Relaxed structures from a DFT study of these cases:
- an O vacancy with added 2 H near the interface of amorphous Al2O3 on β-Ga2O3(-201)
- an O vacancy near the interface of amorphous Al2O3 on β-Ga2O3(-201)

They can include metastable forms and reference structures, such as a clean host or a free molecule. Learned potentials proposed many of the starting structures, and made any amorphous part.

A periodic cell (Al48Ga60H2O161, charge +3, net moment 1 μB), relaxed in r2SCAN:
271
Lattice="10.5862 0 0 0.3246 10.5813 0 0 0 25.3893" pbc="T T T"
Al 0.46 9.923 0.03
Ga 5.946 8.674 0.115
Ga 3.672 6.653 0.242
Ga 7.824 0.142 0.437
Ga 9.878 2.245 0.36
Ga 1.716 4.226 0.435
O 3.401 4.845 0.795
O 5.44 6.938 0.766
O 1.009 2.644 1.018
O 7.621 9.042 0.966
O 0.432 5.503 1.055
O 4.764 9.957 1.081
O 9.589 0.465 1.155
O 6.19 4.022 1.19
O 8.4 6.121 1.159
O 6.661 1.436 1.265
O 3.872 1.897 1.262
O 2.593 7.704 1.262
O 10.486 8.49 1.292
O 1.846 10.425 1.298
O 8.759 3.378 1.357
Ga 6.438 5.884 2.032
Ga 4.334 3.763 2.111
Ga 2.075 1.598 2.236
Ga 1.038 7.182 2.248
Ga 8.689 8.018 2.186
Ga 3.2 9.27 2.18
Ga 5.055 0.794 2.457
Ga 7.264 2.897 2.533
Ga 9.361 4.947 2.492
Ga 10.842 10.106 2.629
O 2.745 3.218 3.144
O 4.929 5.313 3.131
O 7.114 7.361 3.133
O 3.313 0.368 3.304
O 9.897 6.711 3.253
O 5.502 2.517 3.352
O 7.667 4.63 3.371
O 2.075 6.029 3.418
O 4.29 8.179 3.402
O 1.49 8.829 3.401
O 9.252 9.446 3.432
O 0.625 1.078 3.467
O 10.519 3.909 3.532
O 6.468 10.239 3.488
O 8.338 1.751 3.594
Ga 3.779 6.496 3.974
Ga 5.985 8.527 4.02
Ga 1.648 4.362 4.069
Ga 7.796 0.092 4.166
Ga 10.016 2.257 4.165
Ga 9.766 6.874 5.135
Ga 3.203 0.509 5.168
Ga 5.388 2.639 5.22
Ga 7.572 4.759 5.229
Ga 1.392 8.946 5.25
O 4.909 0.943 5.717
O 9.283 5.195 5.723
O 0.861 7.271 5.741
O 7.09 3.068 5.757
O 3.078 9.419 5.754
O 4.232 3.839 5.941
O 1.497 4.481 5.932
O 6.417 5.957 5.945
O 3.673 6.602 5.872
O 8.619 8.049 5.945
O 5.873 8.702 5.899
O 7.697 0.252 6.003
O 2.072 1.709 5.962
O 9.882 2.384 6.006
O 10.803 10.162 5.977
Ga 4.862 5.377 6.944
Ga 4.11 8.344 6.948
Ga 0.518 1.126 6.984
Ga 8.119 2.018 7.025
Ga 2.69 3.248 6.969
Ga 10.302 4.137 6.991
Ga 1.91 6.228 6.96
Ga 7.064 7.481 6.954
Ga 9.247 9.579 6.982
Ga 6.268 10.474 6.979
O 9.332 0.767 8.012
O 6.561 1.433 8.022
O 0.935 2.893 7.993
O 8.747 3.562 8.029
O 3.118 5.016 7.986
O 0.363 5.65 8.013
O 5.293 7.117 7.978
O 2.541 7.771 7.966
O 7.475 9.219 7.992
O 4.734 9.881 7.989
O 1.551 0.067 8.23
O 3.732 2.193 8.215
O 5.9 4.319 8.22
O 8.089 6.422 8.225
O 10.275 8.525 8.235
Ga 3.256 0.502 8.752
Ga 5.416 2.642 8.787
Ga 7.587 4.755 8.8
Ga 9.789 6.841 8.783
Ga 1.395 8.956 8.763
Ga 0.818 3.035 9.84
Ga 3.005 5.146 9.848
Ga 5.196 7.24 9.837
Ga 7.373 9.347 9.842
Ga 9.223 0.896 9.859
O 0.322 1.362 10.439
O 2.507 3.472 10.428
O 4.688 5.584 10.456
O 6.876 7.682 10.452
O 9.047 9.807 10.455
O 3.159 0.636 10.623
O 10.249 4.22 10.65
O 4.032 8.432 10.615
O 1.272 9.094 10.634
O 6.23 10.55 10.645
O 8.075 2.087 10.672
O 5.324 2.766 10.664
O 7.488 4.874 10.682
O 1.851 6.34 10.653
O 9.678 6.972 10.662
Ga 1.381 0.267 11.61
Ga 6.508 1.516 11.646
Ga 3.573 2.404 11.645
Ga 8.694 3.646 11.649
Ga 2.482 7.869 11.638
Ga 4.663 9.97 11.603
Ga 5.72 4.519 11.709
Ga 0.29 5.763 11.654
Ga 7.912 6.606 11.696
Ga 10.112 8.727 11.652
O 2.04 1.782 12.646
O 4.782 1.174 12.731
O 4.156 3.947 12.692
O 6.354 6.048 12.732
O 8.57 8.13 12.697
O 2.899 9.614 12.657
O 10.73 10.278 12.667
O 6.955 3.274 12.769
O 9.126 5.378 12.786
O 0.697 7.539 12.768
O 7.522 0.46 12.92
O 9.732 2.607 12.886
O 1.319 4.715 12.867
O 5.678 8.915 12.867
O 3.471 6.866 12.96
Ga 9.244 0.913 13.345
Ga 0.88 3.009 13.295
Ga 7.386 9.325 13.337
Ga 2.998 5.164 13.444
Ga 5.178 7.254 13.45
Al 2.797 9.755 14.41
Al 4.697 1.208 14.509
Al 6.912 3.346 14.544
Al 9.158 5.446 14.578
Al 0.546 7.675 14.556
O 4.456 10.157 14.965
O 6.338 1.74 15.117
O 10.763 6.011 15.111
O 2.133 8.277 15.145
O 1.316 0.29 15.153
O 9.094 1.068 15.222
O 0.863 2.972 15.155
O 8.567 3.818 15.171
O 7.304 9.382 15.235
O 3.586 2.324 15.349
O 5.707 4.483 15.253
O 2.928 5.11 15.274
O 5.333 7.333 15.325
O 7.996 6.567 15.353
O 9.96 8.791 15.421
Al 7.216 0.439 16.007
Al 1.951 1.761 15.981
Al 6.386 6.015 15.957
Al 9.894 2.81 16.071
Al 4.061 3.919 16.085
Al 10.55 10.422 16.127
Al 5.519 8.979 16.165
Al 8.45 8.109 16.295
Al 1.376 5.214 16.405
Al 2.306 8.337 16.937
O 5.65 0.042 17.061
O 0.149 1.469 17.107
O 10.481 4.237 17.145
O 6.794 8.097 17.34
O 3.928 9.021 17.261
O 8.677 10.568 17.304
O 2.527 4.109 17.379
O 1.497 6.813 17.351
O 1.021 9.52 17.432
O 2.646 1.047 17.534
H 8.4 2.874 17.489
O 6.798 5.37 17.558
O 4.971 3.613 17.687
O 9.323 7.211 17.664
Al 4.092 0.102 17.89
Al 1.109 0.486 18.246
Al 8.24 5.995 18.36
Al 6.589 3.802 18.608
Al 3.64 4.151 18.704
Al 0.312 7.468 18.687
Al 7.63 0.501 18.826
Al 10.241 4.13 18.881
O 8.454 4.248 18.946
O 6.578 1.944 19.004
Al 6.62 8.257 19.111
O 10.644 5.785 19.548
O 4.369 0.454 19.646
O 3.95 5.628 19.592
O 2.017 7.991 19.601
O 7.534 6.835 19.744
O 4.902 8.346 19.695
O 7.545 9.626 19.753
O 1.034 0.227 19.914
O 8.951 1.074 19.932
O 0.456 2.925 19.874
O 10.21 8.648 19.907
O 3.429 2.945 19.995
Al 3.508 7.239 20.099
Al 5.123 2.109 20.171
O 5.835 3.953 20.282
H 8.456 1.655 20.542
Al 1.166 9.137 20.843
Al 4.391 9.718 20.778
Al 1.915 3.113 20.856
Al 10.587 1.322 20.966
Al 8.98 9.473 21.003
Al 5.005 5.347 21.161
Al 0.296 5.832 21.308
Al 7.966 6.479 21.432
O 1.657 4.699 21.667
O 2.877 9.459 21.726
O 9.215 5.225 21.833
O 4.058 6.869 21.758
O 5.495 1.665 21.892
O 10.525 10.273 21.863
O 1.542 1.839 21.966
O 6.355 6.222 22.018
O 0.862 7.355 21.977
O 8.616 8 22.011
O 5.529 9.378 22.059
O 9.442 2.225 22.206
O 7.787 0.02 22.261
O 4.319 4.312 22.511
Al 6.134 0.14 22.728
Al 5.454 7.659 22.811
Al 8.875 3.746 22.927
Al 5.56 3.121 22.958
Al 2.709 4.786 23.124
Al 9.22 0.657 23.244
O 7.159 3.712 23.478
Al 3.088 9.428 23.543
Al 1.739 1.74 23.712
Al 0.99 7.367 23.725
Al 8.605 8.232 23.788
O 6.877 7.931 23.976
O 3.061 0.548 24.081
O 2.137 3.43 24.111
O 4.259 8.188 24.149
O 2.253 6.154 24.159
O 9.882 7.007 24.25
O 1.508 8.966 24.224
O 0.218 1.032 24.322
O 9.764 4.13 24.401
O 9.399 9.719 24.369
O 5.26 2.412 24.505
O 6.187 10.518 24.466
O 8.244 1.659 24.649
Al 4.472 0.921 25.204
Al 6.85 2.857 25.255
Al 9.607 5.627 25.32

A periodic cell (Al48Ga60H2O161, charge +4), relaxed in r2SCAN:
271
Lattice="10.5862 0 0 0.3246 10.5813 0 0 0 25.3893" pbc="T T T"
Al 0.404 9.959 0.029
Ga 5.923 8.704 0.134
Ga 3.637 6.684 0.232
Ga 7.784 0.169 0.431
Ga 9.841 2.268 0.36
Ga 1.664 4.256 0.429
O 3.356 4.874 0.782
O 5.408 6.965 0.765
O 0.966 2.678 1.034
O 0.378 5.539 1.044
O 7.571 9.086 1.004
O 4.726 9.979 1.087
O 9.548 0.49 1.163
O 6.16 4.047 1.195
O 8.357 6.152 1.161
O 6.627 1.461 1.275
O 3.833 1.919 1.272
O 2.562 7.725 1.264
O 10.445 8.514 1.292
O 1.808 10.45 1.302
O 8.738 3.399 1.37
Ga 6.413 5.908 2.021
Ga 4.301 3.788 2.097
Ga 2.044 1.622 2.236
Ga 1.004 7.201 2.235
Ga 8.657 8.041 2.184
Ga 3.169 9.293 2.176
Ga 5.034 0.813 2.451
Ga 7.239 2.916 2.53
Ga 9.341 4.962 2.47
Ga 10.815 10.127 2.63
O 2.724 3.237 3.147
O 4.903 5.33 3.122
O 7.09 7.374 3.14
O 3.292 0.384 3.307
O 9.875 6.723 3.252
O 5.482 2.531 3.356
O 7.653 4.642 3.374
O 2.044 6.053 3.421
O 4.26 8.203 3.412
O 1.467 8.845 3.398
O 9.232 9.458 3.446
O 0.602 1.094 3.477
O 10.491 3.937 3.546
O 6.435 10.264 3.508
O 8.308 1.775 3.611
Ga 3.755 6.512 3.955
Ga 5.962 8.543 4.011
Ga 1.625 4.38 4.06
Ga 7.774 0.107 4.16
Ga 9.992 2.278 4.156
Ga 9.771 6.864 5.125
Ga 3.213 0.502 5.162
Ga 5.394 2.631 5.213
Ga 7.579 4.751 5.221
Ga 1.398 8.939 5.239
O 4.909 0.945 5.746
O 7.087 3.07 5.784
O 9.279 5.195 5.751
O 0.857 7.273 5.756
O 3.076 9.421 5.773
O 4.241 3.829 5.944
O 1.499 4.475 5.933
O 6.427 5.946 5.949
O 3.676 6.597 5.867
O 5.877 8.7 5.903
O 7.702 0.247 6.01
O 2.085 1.698 5.971
O 9.884 2.379 6.01
O 8.631 8.035 5.957
O 10.816 10.149 5.993
Ga 4.871 5.367 6.924
Ga 1.922 6.216 6.946
Ga 7.072 7.47 6.94
Ga 4.123 8.333 6.938
Ga 0.531 1.119 6.968
Ga 8.126 2.009 7.021
Ga 2.701 3.24 6.954
Ga 10.311 4.125 6.99
Ga 9.257 9.566 6.968
Ga 6.279 10.465 6.981
O 9.345 0.755 8.015
O 0.948 2.878 7.996
O 3.133 5.002 7.978
O 0.382 5.633 8.021
O 5.31 7.103 7.972
O 2.561 7.751 7.967
O 7.492 9.209 7.999
O 4.753 9.865 8.005
O 6.585 1.415 8.054
O 8.764 3.536 8.058
O 3.738 2.194 8.231
O 5.902 4.317 8.232
O 8.091 6.42 8.241
O 1.552 0.069 8.251
O 10.275 8.528 8.262
Ga 3.269 0.494 8.73
Ga 1.415 8.941 8.734
Ga 5.429 2.634 8.775
Ga 7.597 4.744 8.782
Ga 9.802 6.827 8.758
Ga 9.267 0.86 9.842
Ga 0.849 3.004 9.833
Ga 3.043 5.112 9.826
Ga 5.24 7.206 9.819
Ga 7.417 9.32 9.838
O 2.533 3.449 10.442
O 0.349 1.34 10.474
O 4.715 5.563 10.464
O 6.907 7.664 10.471
O 9.076 9.793 10.505
O 3.208 0.61 10.621
O 4.086 8.397 10.612
O 1.331 9.053 10.621
O 5.367 2.741 10.671
O 10.285 4.181 10.665
O 7.515 4.834 10.682
O 1.897 6.297 10.651
O 9.711 6.932 10.656
O 6.305 10.511 10.71
O 8.162 1.983 10.822
Ga 1.458 0.223 11.583
Ga 3.608 2.386 11.638
Ga 0.341 5.722 11.632
Ga 2.541 7.824 11.605
Ga 10.174 8.661 11.613
Ga 4.708 9.928 11.584
Ga 6.519 1.499 11.687
Ga 8.729 3.64 11.664
Ga 5.747 4.499 11.703
Ga 7.945 6.567 11.683
O 10.817 10.205 12.645
O 4.825 1.163 12.745
O 2.088 1.748 12.655
O 4.19 3.923 12.701
O 6.384 6.024 12.735
O 0.739 7.477 12.743
O 8.626 8.083 12.7
O 2.977 9.579 12.657
O 6.982 3.263 12.796
O 9.138 5.334 12.795
O 9.773 2.618 12.933
O 1.348 4.69 12.886
O 5.695 8.891 12.896
O 3.496 6.85 12.971
O 7.519 0.435 13.103
Ga 9.307 0.884 13.105
Ga 0.936 2.98 13.294
Ga 7.413 9.235 13.319
Ga 3.033 5.143 13.445
Ga 5.206 7.219 13.462
Al 2.933 9.69 14.405
Al 4.774 1.216 14.511
Al 0.581 7.589 14.515
Al 6.917 3.389 14.562
Al 9.162 5.397 14.578
O 9.274 0.86 15.03
O 4.554 10.175 15.023
O 1.488 0.309 15.1
O 6.387 1.763 15.135
O 0.183 5.95 15.108
O 2.122 8.28 15.139
O 0.944 2.928 15.186
O 8.601 3.75 15.229
O 5.721 4.516 15.264
O 2.945 5.13 15.278
O 7.985 6.522 15.326
O 5.336 7.373 15.335
O 7.372 9.39 15.269
O 3.699 2.351 15.357
O 9.998 8.719 15.376
Al 7.581 0.508 15.474
Al 10.832 10.316 15.832
Al 2.119 1.779 15.929
Al 6.364 6.052 15.991
Al 10.002 2.879 16.1
Al 4.087 3.971 16.115
Al 5.514 9.015 16.248
Al 8.46 8.027 16.251
Al 1.384 5.213 16.43
Al 2.247 8.306 16.952
O 10.447 1.405 17.111
O 8.02 0.504 17.23
O 10.489 4.23 17.181
O 6.775 8.095 17.33
O 3.833 9.007 17.251
O 0.997 9.558 17.336
O 2.521 4.105 17.362
O 1.435 6.802 17.354
O 5.82 10.554 17.37
H 8.904 0.868 17.482
O 2.502 1.076 17.543
O 6.742 5.423 17.586
O 9.282 7.192 17.65
O 4.942 3.691 17.71
Al 3.865 0.041 18.024
Al 0.928 0.516 18.237
Al 8.192 6.002 18.403
Al 6.809 0.429 18.535
Al 6.531 3.859 18.678
Al 3.595 4.207 18.724
Al 0.244 7.462 18.721
Al 10.144 4.142 18.912
O 8.379 4.254 18.924
O 6.411 2.027 19.105
Al 6.501 8.223 19.114
O 3.864 5.69 19.601
O 10.553 5.799 19.559
O 1.919 8.015 19.576
O 4.22 0.507 19.728
O 7.453 6.854 19.75
O 4.784 8.399 19.688
O 7.356 9.663 19.654
O 10.124 8.698 19.849
O 0.975 0.231 19.898
O 8.923 0.878 19.916
O 0.37 2.918 19.852
O 3.335 3.008 20.003
Al 3.402 7.284 20.13
H 8.286 1.515 20.27
Al 4.988 2.194 20.256
O 5.742 4.036 20.324
Al 4.298 9.745 20.836
Al 1.812 3.132 20.858
Al 1.057 9.162 20.857
Al 8.883 9.674 20.855
Al 10.476 1.33 20.954
Al 4.929 5.418 21.197
Al 0.205 5.86 21.327
Al 7.901 6.564 21.448
O 1.562 4.721 21.666
O 2.785 9.459 21.744
O 9.127 5.282 21.84
O 3.987 6.927 21.771
O 5.383 1.723 21.941
O 8.538 8.12 21.931
O 10.469 10.295 21.876
O 1.474 1.847 21.953
O 6.289 6.291 22.034
O 0.789 7.394 21.955
O 5.458 9.424 22.085
O 7.705 0.097 22.242
O 9.392 2.268 22.207
O 4.244 4.372 22.536
Al 6.066 0.197 22.743
Al 5.402 7.711 22.837
Al 8.805 3.779 22.928
Al 5.482 3.182 22.996
Al 2.619 4.81 23.127
Al 9.155 0.701 23.23
O 7.092 3.753 23.492
Al 3.023 9.447 23.562
Al 1.678 1.757 23.696
Al 0.922 7.404 23.711
Al 8.556 8.311 23.709
O 6.839 7.989 23.974
O 3.006 0.57 24.081
O 2.07 3.447 24.107
O 2.169 6.182 24.15
O 9.808 7.062 24.213
O 4.197 8.207 24.167
O 1.442 8.992 24.232
O 0.164 1.062 24.329
O 9.703 4.184 24.391
O 9.328 9.773 24.368
O 5.2 2.452 24.533
O 6.14 10.559 24.479
O 8.198 1.704 24.655
Al 4.416 0.948 25.206
Al 6.804 2.884 25.256
Al 9.55 5.686 25.298

A periodic cell (Al48Ga60H2O161, charge +4), relaxed in r2SCAN:
271
Lattice="10.5862 0 0 0.3246 10.5813 0 0 0 25.3893" pbc="T T T"
Ga 5.92 8.693 0.124
Al 0.429 9.902 0.067
Ga 3.646 6.665 0.243
Ga 9.844 2.235 0.396
Ga 1.687 4.232 0.446
Ga 7.782 0.162 0.462
O 3.374 4.854 0.783
O 5.416 6.951 0.757
O 0.979 2.65 1.02
O 7.586 9.063 0.984
O 0.415 5.522 1.057
O 4.729 9.971 1.082
O 9.561 0.465 1.166
O 6.161 4.04 1.204
O 8.381 6.147 1.164
O 6.63 1.457 1.279
O 3.837 1.909 1.271
O 8.728 3.394 1.349
O 2.568 7.716 1.261
O 10.461 8.491 1.297
O 1.813 10.433 1.301
Ga 6.407 5.901 2.033
Ga 4.306 3.778 2.115
Ga 2.051 1.61 2.245
Ga 8.662 8.026 2.192
Ga 3.178 9.278 2.183
Ga 1.019 7.188 2.255
Ga 5.027 0.805 2.463
Ga 7.237 2.913 2.547
Ga 9.337 4.959 2.49
Ga 10.822 10.116 2.653
O 2.718 3.233 3.14
O 4.903 5.326 3.129
O 7.089 7.367 3.133
O 3.288 0.375 3.307
O 9.88 6.717 3.256
O 5.477 2.526 3.357
O 7.65 4.638 3.375
O 2.055 6.039 3.422
O 4.268 8.189 3.403
O 1.472 8.835 3.404
O 9.229 9.452 3.434
O 0.603 1.091 3.471
O 10.497 3.919 3.526
O 6.444 10.25 3.488
O 8.319 1.76 3.59
Ga 3.759 6.506 3.976
Ga 5.964 8.536 4.019
Ga 1.624 4.373 4.069
Ga 7.773 0.101 4.164
Ga 9.993 2.269 4.166
Ga 9.764 6.866 5.137
Ga 3.2 0.501 5.171
Ga 5.382 2.632 5.224
Ga 7.569 4.754 5.232
Ga 1.391 8.936 5.254
O 4.904 0.937 5.722
O 9.279 5.188 5.73
O 0.857 7.263 5.747
O 7.086 3.062 5.76
O 3.074 9.413 5.759
O 4.226 3.835 5.937
O 1.489 4.476 5.933
O 6.413 5.952 5.939
O 3.668 6.599 5.873
O 8.617 8.041 5.941
O 5.869 8.699 5.898
O 7.694 0.247 6.001
O 2.067 1.702 5.959
O 9.875 2.379 6.006
O 10.8 10.153 5.973
Ga 4.861 5.371 6.932
Ga 7.064 7.473 6.944
Ga 4.11 8.335 6.948
Ga 0.515 1.118 6.973
Ga 8.118 2.01 7.024
Ga 2.687 3.241 6.958
Ga 10.299 4.13 6.994
Ga 1.908 6.22 6.962
Ga 9.246 9.569 6.972
Ga 6.268 10.464 6.978
O 9.335 0.755 8.007
O 6.564 1.422 8.021
O 0.935 2.882 7.989
O 8.749 3.55 8.033
O 3.121 5.005 7.98
O 0.365 5.639 8.019
O 5.299 7.106 7.971
O 2.543 7.76 7.968
O 7.481 9.207 7.987
O 4.735 9.87 7.987
O 1.543 0.062 8.229
O 3.728 2.188 8.21
O 5.898 4.316 8.214
O 8.087 6.416 8.225
O 10.269 8.518 8.238
Ga 3.254 0.494 8.731
Ga 1.393 8.947 8.75
Ga 5.416 2.636 8.765
Ga 7.587 4.747 8.791
Ga 9.787 6.832 8.777
Ga 9.245 0.872 9.848
Ga 0.831 3.012 9.83
Ga 3.026 5.121 9.834
Ga 5.227 7.21 9.822
Ga 7.401 9.32 9.833
O 2.517 3.453 10.428
O 0.335 1.344 10.453
O 4.703 5.564 10.457
O 6.897 7.662 10.46
O 9.067 9.79 10.468
O 3.173 0.611 10.607
O 5.341 2.749 10.646
O 1.875 6.309 10.648
O 4.067 8.4 10.606
O 1.291 9.067 10.629
O 6.255 10.527 10.62
O 8.106 2.063 10.675
O 10.272 4.195 10.655
O 7.503 4.856 10.677
O 9.69 6.949 10.665
Ga 1.41 0.235 11.593
Ga 6.527 1.493 11.608
Ga 3.592 2.381 11.616
Ga 8.711 3.63 11.639
Ga 0.315 5.736 11.641
Ga 2.515 7.836 11.605
Ga 10.135 8.698 11.648
Ga 4.697 9.943 11.567
Ga 5.74 4.496 11.695
Ga 7.933 6.586 11.697
O 2.075 1.749 12.645
O 2.936 9.573 12.628
O 4.8 1.145 12.686
O 4.18 3.917 12.686
O 6.375 6.02 12.735
O 0.719 7.488 12.75
O 8.595 8.109 12.716
O 10.768 10.242 12.679
O 6.971 3.255 12.756
O 9.134 5.341 12.788
O 7.528 0.451 12.907
O 9.75 2.598 12.899
O 1.339 4.692 12.877
O 5.717 8.906 12.869
O 3.491 6.851 12.962
Ga 9.253 0.891 13.293
Ga 0.91 2.979 13.265
Ga 3.029 5.139 13.435
Ga 5.207 7.24 13.424
Ga 7.422 9.32 13.352
Al 4.723 1.183 14.443
Al 2.882 9.671 14.369
Al 6.92 3.323 14.522
Al 0.575 7.578 14.523
Al 9.159 5.371 14.574
O 4.507 10.128 14.935
O 1.452 0.277 15.099
O 6.34 1.721 15.081
O 10.762 5.935 15.108
O 2.137 8.242 15.126
O 9.233 0.968 15.173
O 0.924 2.897 15.156
O 8.573 3.737 15.193
O 3.676 2.322 15.323
O 5.725 4.455 15.251
O 2.942 5.09 15.27
O 7.991 6.506 15.33
O 5.348 7.328 15.315
O 7.377 9.404 15.281
O 9.995 8.722 15.371
Al 2.096 1.755 15.905
Al 6.371 5.989 15.94
Al 10.789 10.321 15.852
Al 9.94 2.736 16.008
Al 7.04 0.45 16.076
Al 4.088 3.926 16.093
Al 8.46 8.029 16.229
Al 5.491 8.953 16.185
Al 1.364 5.155 16.404
Al 2.303 8.27 16.928
O 5.56 0.038 17.059
O 10.532 1.344 17.149
O 10.457 4.138 17.128
O 3.897 9.005 17.242
O 1.474 6.763 17.336
O 6.813 8.151 17.331
O 1.027 9.488 17.333
H 9.077 0.889 17.424
O 2.511 4.063 17.358
O 8.12 0.587 17.458
O 2.579 1.042 17.499
O 6.726 5.441 17.577
O 9.308 7.197 17.637
O 4.947 3.658 17.712
Al 4.025 0.092 17.921
Al 1.048 0.428 18.207
Al 8.186 6.03 18.375
Al 6.538 3.886 18.675
Al 3.591 4.189 18.709
Al 0.291 7.443 18.682
Al 10.15 4.119 18.86
O 8.384 4.293 18.928
Al 7.55 0.714 19.143
O 6.466 2.063 19.122
Al 6.59 8.329 19.098
O 10.607 5.771 19.531
O 3.898 5.67 19.583
O 1.987 7.984 19.562
O 4.298 0.509 19.659
O 7.499 6.915 19.732
O 4.864 8.415 19.668
O 0.371 2.9 19.845
O 7.462 9.701 19.761
O 1.096 0.166 19.878
O 10.198 8.646 19.887
O 9.016 0.855 20.021
O 3.344 3.001 20.015
Al 3.492 7.284 20.076
Al 5.016 2.188 20.228
O 5.764 4.041 20.334
Al 10.582 1.233 20.844
Al 1.808 3.147 20.848
Al 4.355 9.762 20.79
Al 1.151 9.097 20.854
Al 8.997 9.627 20.933
Al 4.956 5.418 21.19
Al 0.242 5.879 21.291
Al 7.922 6.608 21.419
H 8.54 2.089 21.536
O 1.571 4.723 21.673
O 4.033 6.939 21.738
O 2.847 9.466 21.732
O 9.146 5.327 21.831
O 5.428 1.722 21.928
O 10.546 10.3 21.907
O 1.408 1.873 21.953
O 6.327 6.293 22.022
O 0.842 7.395 21.958
O 8.595 8.121 21.978
O 5.503 9.434 22.062
O 9.238 2.343 22.174
O 7.764 0.111 22.294
O 4.26 4.38 22.539
Al 6.101 0.192 22.751
Al 5.426 7.718 22.816
Al 5.482 3.179 22.999
Al 8.759 3.942 22.977
Al 2.636 4.808 23.129
Al 9.201 0.624 23.301
O 7.08 3.781 23.517
Al 3.055 9.451 23.549
Al 1.685 1.759 23.696
Al 0.961 7.4 23.714
Al 8.578 8.273 23.758
O 6.856 7.977 23.972
O 3.014 0.579 24.069
O 2.084 3.444 24.103
O 2.211 6.185 24.151
O 9.853 7.048 24.227
O 4.231 8.219 24.151
O 1.475 8.993 24.23
O 0.151 1.092 24.306
O 9.729 4.212 24.383
O 9.377 9.727 24.395
O 5.217 2.437 24.531
O 6.148 10.547 24.48
O 8.209 1.678 24.661
Al 4.424 0.939 25.211
Al 6.812 2.872 25.281
Al 9.597 5.69 25.33
